Relaxed structures from a DFT study of these cases:
- the reaction Cu(THF)* + THF(g) → Cu(THF)2* at a top Cu atom (originally bonded to 3 Cl) on CuCl(110)
- the reaction Cu* + Cl* → Cu vacancy + CuCl(g) at a top Cu atom (originally bonded to 3 Cl) on CuCl(110)
- a top Cu atom (originally bonded to 3 Cl) carrying 1 THF on CuCl(110)
- a top Cu atom (originally bonded to 3 Cl) carrying 2 THF on CuCl(110)

They can include metastable forms and reference structures, such as a clean host or a free molecule. Learned potentials proposed many of the starting structures, and made any amorphous part.

A slab (C8Cl40Cu40H16O2), relaxed in r2SCAN+rVV10 with the first 32 atoms held:
106
Lattice="13.0353 0 0 -4.3451 12.2898 0 0 0 27.5" pbc="T T F"
Cl 12.092 0.632 6
Cl 7.573 3.756 6.148
Cl -0.889 9.803 6.06
Cl 0.627 3.82 6.333
Cl 3.107 6.953 6.313
Cl 5.099 0.715 6.448
Cl 9.608 7.147 6.45
Cl 5.309 10.296 6.463
Cu 8.016 5.711 7.099
Cu 1.366 5.764 7.077
Cu 10.294 0.225 7.222
Cu 11.758 2.483 7.181
Cu 5.871 2.699 7.224
Cu 3.611 8.974 7.188
Cu -2.691 9.455 7.328
Cu -1.094 11.67 7.266
Cu 2.145 3.43 7.918
Cu 6.045 8.844 7.964
Cu 6.531 0.424 8.143
Cu -1.965 7.074 8.071
Cl 1.945 0.923 8.221
Cl 4.275 4.064 8.2
Cu 4.342 6.754 8.201
Cu 12.612 0.35 8.257
Cu 8.169 3.28 8.26
Cl 10.572 4.003 8.264
Cu -0.366 9.421 8.283
Cl 8.449 10.142 8.255
Cl 1.986 10.181 8.281
Cl 8.697 0.835 8.622
Cl 6.624 6.789 8.587
Cl 0.17 7.002 8.607
Cu 11.804 2.796 9.717
Cu 5.459 2.961 9.784
Cu 3.242 9.022 9.766
Cu -3.204 9.312 9.849
Cu -1.237 12.159 9.845
Cl 0.967 3.713 10.049
Cl 5.411 9.917 10.117
Cl 5.356 0.706 10.245
Cl 9.858 6.953 10.176
Cl 3.266 6.811 10.275
Cl 11.854 0.627 10.376
Cl 7.578 3.801 10.353
Cl -1.054 9.943 10.392
Cu 1.141 5.909 10.687
Cu 5.252 12.095 10.724
Cu 7.838 6.064 10.758
Cl 2.257 0.766 11.946
Cl 4.397 3.66 11.88
Cl 11.011 3.842 11.914
Cl 2.243 9.941 11.88
Cl 8.629 9.919 11.949
Cu 2.147 3.662 12.04
Cl -0.178 7.001 12.222
Cl 6.326 7.024 12.197
Cu 6.247 9.462 12.175
Cu 0.172 0.115 12.336
Cu 6.041 0.372 12.343
Cl 8.462 0.892 12.329
Cu 10.515 6.232 12.263
Cu 8.882 4.055 12.424
Cu 3.894 5.736 12.416
Cu 0.15 9.478 12.513
Cu -0.715 2.48 13.241
Cu 1.495 5.804 13.243
Cu 8.198 6.432 13.241
Cu 3.888 9.375 13.222
Cu 5.342 11.578 13.235
Cu -0.622 11.896 13.184
Cu 9.78 8.546 13.26
Cl 7.288 4.113 13.918
Cl 11.743 0.485 13.98
Cl 0.984 3.725 14.014
Cl 3.182 7.136 13.99
Cl -1.422 9.883 14.03
Cl 5.695 9.731 14.443
Cl 5.502 0.154 14.473
Cl 9.991 6.71 14.513
Cu 6.526 2.126 14.598
H 4.003 3.643 14.695
H 9.921 2.332 15.04
C 3.951 3.343 15.748
H 3.311 2.464 15.835
O 8.157 1.691 15.931
H 3.665 11.916 15.933
C 9.393 2.436 15.995
H 5.181 5.761 15.963
H 9.14 3.486 16.142
O 5.285 2.966 16.183
H 2.816 5.153 16.157
H 6.007 12.123 16.295
C 8.3 0.425 16.619
C 3.553 4.508 16.634
H 6.853 4.191 16.729
C 4.9 5.195 16.855
H 11.243 1.961 17.036
C 5.824 4.004 17.036
C 9.757 0.344 17.053
C 10.168 1.815 17.142
H 7.608 0.43 17.466
H 3.145 4.15 17.583
H 4.911 5.868 17.712
H 5.529 12.099 17.995
H 9.849 2.248 18.093
H 5.815 3.635 18.068

A slab (C8Cl40Cu40H16O2), relaxed in r2SCAN+rVV10 with the first 32 atoms held:
106
Lattice="13.0353 0 0 -4.3451 12.2898 0 0 0 27.5" pbc="T T F"
Cl 12.092 0.632 6
Cl 7.573 3.756 6.148
Cl -0.889 9.803 6.06
Cl 0.627 3.82 6.333
Cl 3.107 6.953 6.313
Cl 5.099 0.715 6.448
Cl 9.608 7.147 6.45
Cl 5.309 10.296 6.463
Cu 8.016 5.711 7.099
Cu 1.366 5.764 7.077
Cu 10.294 0.225 7.222
Cu 11.758 2.483 7.181
Cu 5.871 2.699 7.224
Cu 3.611 8.974 7.188
Cu -2.691 9.455 7.328
Cu -1.094 11.67 7.266
Cu 2.145 3.43 7.918
Cu 6.045 8.844 7.964
Cu 6.531 0.424 8.143
Cu -1.965 7.074 8.071
Cl 1.945 0.923 8.221
Cl 4.275 4.064 8.2
Cu 4.342 6.754 8.201
Cu 12.612 0.35 8.257
Cu 8.169 3.28 8.26
Cl 10.572 4.003 8.264
Cu -0.366 9.421 8.283
Cl 8.449 10.142 8.255
Cl 1.986 10.181 8.281
Cl 8.697 0.835 8.622
Cl 6.624 6.789 8.587
Cl 0.17 7.002 8.607
Cu 11.796 2.792 9.719
Cu 5.444 2.976 9.8
Cu 3.246 9.026 9.765
Cu -1.241 12.16 9.846
Cu -3.214 9.306 9.852
Cl 0.966 3.708 10.05
Cl 5.423 9.893 10.125
Cl 5.346 0.718 10.235
Cl 9.85 6.951 10.175
Cl 7.568 3.817 10.35
Cl 3.265 6.812 10.271
Cl 11.868 0.624 10.378
Cl -1.062 9.941 10.389
Cu 1.143 5.904 10.688
Cu 5.281 12.065 10.719
Cu 7.82 6.082 10.762
Cl 4.404 3.671 11.912
Cl 11.001 3.837 11.919
Cl 2.234 9.948 11.859
Cl 2.275 0.75 11.962
Cu 2.155 3.677 12.029
Cl 8.627 9.913 11.96
Cl -0.183 6.993 12.217
Cl 6.321 7.025 12.223
Cu 6.235 9.49 12.207
Cu 0.187 0.109 12.349
Cu 6.065 0.373 12.321
Cl 8.467 0.909 12.267
Cu 10.514 6.221 12.256
Cu 8.859 4.052 12.411
Cu 3.891 5.76 12.408
Cu 0.146 9.456 12.499
Cu -0.703 2.473 13.238
Cu 1.495 5.804 13.249
Cu 8.202 6.441 13.239
Cu 3.868 9.401 13.226
Cu -0.587 11.88 13.18
Cu 9.794 8.543 13.263
Cu 5.304 11.614 13.257
Cl 7.3 4.083 13.949
Cl 11.728 0.482 13.964
Cl 0.993 3.717 14.007
Cl 3.162 7.168 13.979
Cl -1.409 9.873 14.033
Cl 5.562 0.091 14.458
Cu 6.598 2.062 14.526
Cl 9.993 6.696 14.508
Cl 5.666 9.765 14.461
H 4.065 4.36 14.78
H 10.03 2.478 15.008
H 3.761 2.102 15.55
O 8.36 1.467 15.669
C 9.47 2.356 15.937
C 3.94 4.28 15.862
H 5.632 5.658 15.904
H 2.959 4.679 16.115
H 9.078 3.334 16.238
C 4.109 2.83 16.282
O 5.533 2.666 16.418
H 4.174 11.824 16.393
H 10.928 0.938 16.644
C 5.093 5.003 16.588
C 8.215 0.521 16.759
H 7.039 3.981 16.856
H 7.161 0.493 17.038
C 10.251 1.691 17.053
C 5.984 3.856 17.092
H 3.636 2.626 17.252
H 4.733 5.609 17.42
H 10.836 2.406 17.631
C 9.134 1.025 17.858
H 5.869 3.704 18.172
H 9.486 0.222 18.505
H 8.617 1.765 18.475

A slab (C8Cl40Cu40H16O2), relaxed in r2SCAN+rVV10 with the first 32 atoms held:
106
Lattice="13.0353 0 0 -4.3451 12.2898 0 0 0 27.5" pbc="T T F"
Cl 12.092 0.632 6
Cl 7.573 3.756 6.148
Cl -0.889 9.803 6.06
Cl 0.627 3.82 6.333
Cl 3.107 6.953 6.313
Cl 5.099 0.715 6.448
Cl 9.608 7.147 6.45
Cl 5.309 10.296 6.463
Cu 8.016 5.711 7.099
Cu 1.366 5.764 7.077
Cu 10.294 0.225 7.222
Cu 11.758 2.483 7.181
Cu 5.871 2.699 7.224
Cu 3.611 8.974 7.188
Cu -2.691 9.455 7.328
Cu -1.094 11.67 7.266
Cu 2.145 3.43 7.918
Cu 6.045 8.844 7.964
Cu 6.531 0.424 8.143
Cu -1.965 7.074 8.071
Cl 1.945 0.923 8.221
Cl 4.275 4.064 8.2
Cu 4.342 6.754 8.201
Cu 12.612 0.35 8.257
Cu 8.169 3.28 8.26
Cl 10.572 4.003 8.264
Cu -0.366 9.421 8.283
Cl 8.449 10.142 8.255
Cl 1.986 10.181 8.281
Cl 8.697 0.835 8.622
Cl 6.624 6.789 8.587
Cl 0.17 7.002 8.607
Cu 11.792 2.79 9.719
Cu 5.441 2.998 9.815
Cu 3.244 9.013 9.76
Cu -3.216 9.31 9.855
Cu -1.237 12.173 9.852
Cl 0.97 3.704 10.056
Cl 5.424 9.887 10.121
Cl 5.346 0.737 10.231
Cl 9.846 6.955 10.173
Cl 7.569 3.826 10.348
Cl 3.267 6.802 10.272
Cl 11.882 0.626 10.383
Cl -1.065 9.95 10.385
Cu 1.142 5.902 10.687
Cu 5.299 12.058 10.712
Cu 7.813 6.091 10.763
Cl 2.227 9.949 11.83
Cl 4.395 3.677 11.936
Cl 11.009 3.84 11.922
Cl 2.289 0.746 11.981
Cu 2.14 3.684 12.041
Cl 8.626 9.92 11.964
Cl 8.491 0.929 12.243
Cl -0.19 6.994 12.209
Cl 6.319 7.03 12.231
Cu 6.237 9.501 12.206
Cu 6.078 0.396 12.309
Cu 10.51 6.223 12.253
Cu 0.195 0.121 12.364
Cu 8.867 4.055 12.413
Cu 3.877 5.762 12.431
Cu 0.147 9.447 12.492
Cu 8.201 6.442 13.237
Cu 3.862 9.444 13.208
Cu -0.559 11.879 13.184
Cu -0.686 2.492 13.251
Cu 1.482 5.813 13.257
Cu 9.795 8.548 13.263
Cu 5.316 11.638 13.251
Cl 7.297 4.056 13.94
Cl 11.734 0.501 13.975
Cl 1.003 3.733 14.04
Cl 3.137 7.205 13.959
Cl -1.404 9.867 14.03
Cl 5.621 0.011 14.438
Cu 6.653 1.998 14.474
Cl 9.989 6.698 14.505
Cl 5.653 9.787 14.456
H 3.955 2.628 14.828
H 10.029 2.521 15.037
H 4.505 4.955 15.244
O 8.387 1.451 15.672
C 4.089 2.943 15.864
C 9.467 2.37 15.961
C 4.014 4.44 16.073
H 2.991 4.808 16.149
O 5.437 2.588 16.261
H 9.043 3.33 16.275
H 4.195 11.814 16.411
H 3.376 2.404 16.498
H 10.942 0.968 16.658
H 6.825 4.046 16.71
C 8.233 0.513 16.768
H 7.177 0.484 17.04
C 10.256 1.709 17.073
C 5.943 3.593 17.172
C 4.82 4.607 17.36
H 5.201 5.619 17.5
H 10.833 2.427 17.657
C 9.145 1.026 17.871
H 6.239 3.096 18.1
H 4.207 4.348 18.226
H 9.504 0.225 18.517
H 8.62 1.759 18.49

A slab (C8Cl40Cu40H16O2), relaxed in r2SCAN+rVV10 with the first 32 atoms held:
106
Lattice="13.0353 0 0 -4.3451 12.2898 0 0 0 27.5" pbc="T T F"
Cl 12.092 0.632 6
Cl 7.573 3.756 6.148
Cl -0.889 9.803 6.06
Cl 0.627 3.82 6.333
Cl 3.107 6.953 6.313
Cl 5.099 0.715 6.448
Cl 9.608 7.147 6.45
Cl 5.309 10.296 6.463
Cu 8.016 5.711 7.099
Cu 1.366 5.764 7.077
Cu 10.294 0.225 7.222
Cu 11.758 2.483 7.181
Cu 5.871 2.699 7.224
Cu 3.611 8.974 7.188
Cu -2.691 9.455 7.328
Cu -1.094 11.67 7.266
Cu 2.145 3.43 7.918
Cu 6.045 8.844 7.964
Cu 6.531 0.424 8.143
Cu -1.965 7.074 8.071
Cl 1.945 0.923 8.221
Cl 4.275 4.064 8.2
Cu 4.342 6.754 8.201
Cu 12.612 0.35 8.257
Cu 8.169 3.28 8.26
Cl 10.572 4.003 8.264
Cu -0.366 9.421 8.283
Cl 8.449 10.142 8.255
Cl 1.986 10.181 8.281
Cl 8.697 0.835 8.622
Cl 6.624 6.789 8.587
Cl 0.17 7.002 8.607
Cu 11.803 2.794 9.716
Cu 3.262 9.021 9.749
Cu 5.455 2.982 9.803
Cu -3.215 9.316 9.855
Cu -1.25 12.162 9.854
Cl 0.974 3.718 10.051
Cl 5.429 9.898 10.119
Cl 5.327 0.714 10.216
Cl 9.852 6.964 10.177
Cl 3.271 6.816 10.276
Cl 11.876 0.631 10.386
Cl 7.58 3.81 10.355
Cl -1.06 9.944 10.39
Cu 1.142 5.914 10.688
Cu 5.305 12.078 10.715
Cu 7.832 6.07 10.767
Cl 4.419 3.67 11.916
Cl 11.028 3.861 11.906
Cl 2.25 9.953 11.866
Cl 2.25 0.771 11.962
Cu 2.168 3.682 12.029
Cl 8.64 9.945 11.969
Cl -0.165 7.021 12.223
Cl 6.341 7.032 12.221
Cu 6.259 9.506 12.19
Cu 6.08 0.213 12.264
Cl 8.434 0.878 12.25
Cu 10.537 6.251 12.258
Cu 0.164 0.157 12.411
Cu 8.898 4.074 12.414
Cu 3.91 5.757 12.416
Cu 0.15 9.506 12.502
Cu 1.509 5.815 13.244
Cu 8.225 6.456 13.242
Cu 3.896 9.397 13.224
Cu -0.593 11.914 13.179
Cu -0.71 2.507 13.263
Cu 9.803 8.571 13.268
Cu 5.311 11.621 13.255
Cl 11.687 0.531 14.004
Cl 1.008 3.735 14.01
Cl 7.344 4.1 13.95
Cl 3.182 7.172 13.979
Cl -1.397 9.912 14.044
Cl 5.562 0.206 14.434
Cl 5.703 9.764 14.442
Cl 10.016 6.729 14.512
Cu 6.703 2.099 14.669
H 4.077 4.269 14.795
O 8.572 1.416 15.605
H 5.593 5.76 15.744
H 3.917 2.082 15.792
H 9.208 3.352 15.824
C 3.989 4.287 15.884
H 10.482 2.118 15.958
H 2.994 4.654 16.133
C 9.454 2.372 16.233
H 3.339 11.959 16.216
C 4.252 2.896 16.433
C 8.511 0.309 16.524
O 5.69 2.819 16.521
C 5.119 5.135 16.501
H 5.107 12.037 16.459
H 7.131 4.255 16.769
C 6.096 4.092 17.065
H 4.75 5.789 17.292
H 3.833 2.767 17.439
C 9.23 2.229 17.75
C 8.345 0.973 17.88
H 7.299 1.251 18.019
H 8.742 3.106 18.175
H 6.033 4.031 18.158
H 10.184 2.101 18.263
H 8.646 0.325 18.704

A molecule (C8ClCuH16O2), relaxed in r2SCAN+rVV10:
28
C8ClCuH16O2
Cu 1.121 -0.164 -0.56
Cl 3.103 -0.045 -0.014
O -0.6 -0.385 -1.402
C -0.502 -0.897 -2.756
C -0.338 -2.404 -2.589
C -1.02 -2.701 -1.229
C -1.485 -1.332 -0.74
H 0.334 -0.393 -3.235
H -1.437 -0.642 -3.267
H -0.794 -2.947 -3.416
H 0.719 -2.665 -2.55
H -1.859 -3.39 -1.324
H -0.304 -3.132 -0.531
H -2.502 -1.105 -1.075
H -1.395 -1.156 0.327
O -0.174 0.588 1.403
C -0.567 1.94 1.145
C 0.715 2.739 1.312
C 1.421 2.01 2.471
C 0.721 0.641 2.532
H -1.332 2.245 1.874
H -0.994 1.969 0.142
H 1.314 2.659 0.404
H 0.53 3.793 1.52
H 2.484 1.895 2.268
H 1.3 2.548 3.412
H 0.132 0.528 3.449
H 1.41 -0.196 2.429
